Simulation summary

- the gas-phase reaction Si(CH3)3(N(CH3)2) + cyclo[NHSiH2NHSiH2] → Si(CH3)3(NHSiH2NHSiH2N(CH3)2), second reactant: a molecular model of a silazane ring of two Si; surface modeled: silicon nitride: ωB97X-D3(BJ) Hirshfeld charge on the less positive Si at the reaction site in the product 0.39 e, Hirshfeld charge on the more positive Si at the reaction site in the product 0.43 e
- the gas-phase reaction SiCl(CH3)3 + cyclo[NHSiH2NHSiH2] → Si(CH3)3(NHSiH2NHSiH2Cl), second reactant: a molecular model of a silazane ring of two Si; surface modeled: silicon nitride: ωB97X-D3(BJ) Hirshfeld charge on the less positive Si at the reaction site in the product 0.39 e, Hirshfeld charge on the more positive Si at the reaction site in the product 0.42 e
- the gas-phase reaction SiCl3(CH2CH2CH3) + cyclo[OSiH2OSiH2] → SiCl2(CH2CH2CH3)(OSiH2OSiH2Cl), second reactant: a molecular model of a siloxane ring of two Si; surface modeled: silica: ωB97X-D3(BJ) Hirshfeld charge on the less positive Si at the reaction site in the product 0.42 e, Hirshfeld charge on the more positive Si at the reaction site in the product 0.43 e
- insertion reaction Si<sub>2</sub>H<sub>6</sub> + SiH<sub>2</sub> → Si<sub>3</sub>H<sub>8</sub> in the gas phase: ωB97X-D3(BJ) Hirshfeld charge on the less positive Si at the reaction site in the product 0.12 e, Hirshfeld charge on the more positive Si at the reaction site in the product 0.20 e
- gas-phase reaction Si(CH3)2(N(CH3)2)2 + cyclo[OSiH2OSiH2] → Si(CH3)2(N(CH3)2)(OSiH2OSiH2N(CH3)2), second reactant: a molecular model of a siloxane ring of two Si; surface modeled: silica: ωB97X-D3(BJ) Hirshfeld charge on the less positive Si at the reaction site in the product 0.41 e, Hirshfeld charge on the more positive Si at the reaction site in the product 0.47 e
- gas-phase reaction Si(CH3)3(NHSi(CH3)3) + cyclo[OSiH2OSiH2] → Si(CH3)3(NHSiH2OSiH2OSi(CH3)3), second reactant: a molecular model of a siloxane ring of two Si; surface modeled: silica: ωB97X-D3(BJ) Hirshfeld charge on the less positive Si at the reaction site in the product 0.44 e, Hirshfeld charge on the more positive Si at the reaction site in the product 0.45 e
- the gas-phase reaction SiCl(CH3)3 + Si(O)(OSiH3)2 → Si(CH3)3(OSiCl(OSiH3)2), second reactant: a molecular model of a silanone, which is an Si=O; surface modeled: silica: ωB97X-D3(BJ) Hirshfeld charge on the less positive Si at the reaction site in the product 0.46 e, Hirshfeld charge on the more positive Si at the reaction site in the product 0.56 e
- gas-phase reaction Si(CH3)3(NHSi(CH3)3) + cyclo[OSiH2OSiH2OSiH2OSiH2] → Si(CH3)3(NHSiH2OSiH2OSiH2OSiH2OSi(CH3)3), second reactant: a molecular model of a siloxane ring of four Si; surface modeled: silica: ωB97X-D3(BJ) Hirshfeld charge on the less positive Si at the reaction site in the product 0.44 e, Hirshfeld charge on the more positive Si at the reaction site in the product 0.46 e